Simulation summary

r²SCAN run on YbCuGa3 in C2/m finished: field gradient Vzz (Cu) = -0.84 ×10²¹ V/m², field gradient's asymmetry (Cu) = 0.01, quadrupole coupling size (Cu) = 4.45 MHz, highest NQR line (Cu) = 2.23 MHz